Y2BeO4 (Pnma, No. 62); r2SCAN; theoretical density: 4.58 g/cm^3; decomposition energy (negative if stable): 29 meV per atom; cohesive energy (E_coh): 6.93 eV/atom
MgZr12TlC6Te4 (P-6, No. 174); r2SCAN; average volume per atom: 18.3 Å^3/atom
Sb8Se3S9 (P-1); HSE06+D3; average volume per atom: 23.6 Å^3/atom
orthorhombic ZnSiN2 (Pna2_1, No. 33), C_N; the study of a defect (r2SCAN+rVV10, along one configuration coordinate); RT width of the acceptor PL band: 0.54 eV; HR factor of the defect: 7.9
Sm2Ru2Sn (C2/c, No. 15); r2SCAN; theoretical density: 9.25 g/cm^3; decomposition energy (negative if stable): 9 meV per atom; DOS(E_F): 0.33 per eV per atom
ScZr3Mn2Al6 (P3m1); r2SCAN; net magnetization: 0.00 μB/atom
KCr2O4 (P2_1/m, No. 11); r2SCAN+U; average volume per atom: 13.3 Å^3/atom
GdBi16InAs6Te18 (P1, No. 1); r2SCAN+rVV10; average volume per atom: 33.4 Å^3/atom
TlMg2AlTe4 (I-42m, No. 121); r2SCAN+rVV10; theoretical density: 5.05 g/cm^3; decomposition energy (negative if stable): 94 meV per atom; cohesive energy (E_coh): 3.16 eV/atom
CuTi32N28 (R32, No. 155); r2SCAN; theoretical density: 5.34 g/cm^3; cohesive energy (E_coh): 6.51 eV/atom; DOS(E_F): 0.422 per eV per atom
Cs2CuAu2 (Cmce, No. 64), (001) facet; r2SCAN+rVV10; γ_surf: 0.37 J/m2
Be3Ge2SiAs6 (I-42d); HSE06; theoretical energy band gap: 1.37 eV
InGaTe3 (Cm); r2SCAN; formation enthalpy: -0.42 eV/atom
CsSeS3 (C2); r2SCAN+rVV10; formation enthalpy: -0.51 eV/atom
NaBi3O8 (C2/m, No. 12), (401) facet; r2SCAN+rVV10; ionization energy: 7.78 eV
MgPt3Al4 (R-3m), (0001) surface; r2SCAN; γ_surf: 1.34 J/m2
Cs2TiS3 (Cmcm, No. 63); derived from HSE06, and from the study of self-trapping (r2SCAN+rVV10, with the carrier's self-interaction removed); theoretical E_g − STH level depth: 1.46 eV
Zr6TlAl6C9Sb2 (P-3m1); r2SCAN+rVV10; elongation of the Wulff shape: 1; equilibrium morphology flatness: 5.21; Wulff area fraction of the main facet family: 74 %; surface energy weighted by Wulff facet area fractions: 0.75 J/m2; formation energy of a 5 nm nanoparticle: -0.470 eV/atom; Wulff shape sphericity Ψ: 0.59
Bi12RhTa2ReO28 (P1, No. 1); HSE06; average volume per atom: 15.0 Å^3/atom
NiCu3Al4 (Im-3m); r2SCAN; net magnetization: 0.00 μB/atom
V6Rh27Cd17Zn12Ge (Fmm2); r2SCAN; elastic shear modulus: 42 GPa; modulus of elasticity: 113 GPa
Ti2Ir2Au2Al (Amm2, No. 38); r2SCAN (remark: the magnetic order is undecided); net magnetization: 0.00 μB/atom
Sr7Ru12O36(O2)2 (P1, No. 1); r2SCAN; average volume per atom: 14.0 Å^3/atom
β-As2Te3 (R-3m, No. 166), (0001) facet; r2SCAN+rVV10; ionization energy: 4.98 eV
scheelite-type HfGeO4, V_O^0, O-rich; r2SCAN; energy of formation: 4.49 eV
Ca3Al2P4 (C2/c, No. 15); HSE06; theoretical energy band gap: 1.92 eV
Cs2Se2 (Pbam, No. 55); G0W0@r2SCAN (with r2SCAN's spin-orbit coupling added); theoretical G0W0+SOC direct band gap: 3.24 eV; theoretical energy of the minimum direct gap above E_g in G₀W₀ with SO coupling: 0.07 eV
SiB6CP6 (R3m, No. 160); r2SCAN+rVV10, at 300 K with vibrations; equilibrium volume at 300 K (r2SCAN + phonons): 11.56 Å^3/atom
TlSr2AlO5 (Ima2, No. 46); HSE06; theoretical E_g (direct): 0.95 eV; theoretical band gap including spin-orbit coupling: 0.92 eV; theoretical density: 6.08 g/cm^3; decomposition energy (negative if stable): 67 meV per atom
Be11Al2Si11P24 (C2, No. 5); LAK; average volume per atom: 17.2 Å^3/atom
Ba15GdMgSc15O40 (P1, No. 1); r2SCAN (remark: the magnetic order is undecided); largest atomic magnetic moment: 6.86 μB; saturation magnetisation μ_0M_s: 0.07 T; energy by which FM order is favored over the best competing order: 0.0 meV per magnetic atom
CuAu-ordered InAlAs2 (P-4m2, No. 115); HSE06; formation enthalpy: -0.47 eV/atom